Simulation summary

hybrid DFT (HSE06) gives tetragonal BeZnSe₂ (P4̄m2) a net moment of 0.00 μB per atom.
DFT (r2SCAN) predicts that rhombohedral Ga₂Zn₂CaP₄ (R3̄m) has a net moment of 0.00 μB per atom.
DFT (r2SCAN) predicts that orthorhombic CuMn₂ReSi₅ (Imm2) has a net moment of 0.00 μB per atom.
DFT (r2SCAN) gives tetragonal Os₃RuTi₄ (P4/mmm) a net moment of 0.00 μB per atom.
r²SCAN+U gives W4Si3O16 (P-4) (remark: the magnetic order is undecided) a net moment of 0.17 μB per atom.
rev-vdW-DF2 gives rhombohedral Ge₃AsTe₃ (R3m) a net moment of 0.00 μB per atom.
r²SCAN+rVV10 gives tetragonal K₅Se₃ (I4/m) a net moment of 0.00 μB per atom.
DFT (r2SCAN) gives RbKLiFeF6 (F-43m) a net moment of 0.00 μB per atom.
r²SCAN+rVV10 predicts that wurtzite cadmium sulfide has a net moment of 0.00 μB per atom.
DFT (r2SCAN) predicts that rhombohedral Be₄Cu (R3̄m) has a net moment of 0.00 μB per atom.
r²SCAN+rVV10 gives orthorhombic LiGe₃N₄ (Pbca) a net moment of 0.00 μB per atom.
r²SCAN+rVV10 gives tetragonal Lu₂PSe (P4/mmm) a net moment of 0.00 μB per atom.
DFT (r2SCAN) predicts that Al2B5 (C2/m) has a net moment of 0.00 μB per atom.
r²SCAN+rVV10 gives orthorhombic Au₈MgK₆ (Immm) a net moment of 0.00 μB per atom.
r²SCAN+rVV10 predicts that NaLiGa2Te4 (I-4) has a net moment of 0.00 μB per atom.
DFT-PBEsol predicts that tetragonal Au₂CaSi₂ (I4/mmm) has a net moment of 0.00 μB per atom.
r²SCAN+U gives orthorhombic Sc₃CuO₅ (Pbam) a net moment of 0.00 μB per atom.
r²SCAN+rVV10 predicts that monoclinic Bi₂O₄F (C2/c) has a net moment of 0.00 μB per atom.
r²SCAN+rVV10 predicts that monoclinic In₃Bi₂Sb₄S₁₂Cl₃ (C2/m) has a net moment of 0.00 μB per atom.
r²SCANh predicts that monoclinic Ti₄Cu₃Li₂Na₃O₁₂ (C2/m) has a net moment of 0.00 μB per atom.
DFT (r2SCAN) gives orthorhombic SnRh (Pnma) a net moment of 0.00 μB per atom.
DFT (r2SCAN) gives monoclinic Ni₄CoFe (C2/m) a net moment of 1.24 μB per atom.
DFT (r2SCAN) gives hexagonal molybdenum mononitride (MoN) (P6₃/mmc) a net moment of 0.00 μB per atom.
DFT (r2SCAN) gives monoclinic In₂Y₃Ca₂RbTe₈ (C2/m) a net moment of 0.00 μB per atom.